Simulation summary

crystal & symmetry & functional & wavelength (dip in reflectance) [nm] & reflectance (dip in reflectance) [%] \\
\hline
Ag₄SbS₅ & I4/m & DFT-r2SCAN & 540 & 23 \\
NdRhIn & P6̄2m & DFT-r2SCAN & 670 & 47 \\